First-principles data

Task: estimate the HISS result for H interstitial in amorphous In-Y-O (In:Y = 5:1) (averaged across sites) (remark: a learned potential made the glass; leaves out levels buried in the valence band, so may be too shallow).
Answer: E_KS − E_CBM for the occupied H level, q = -1 -2.68 eV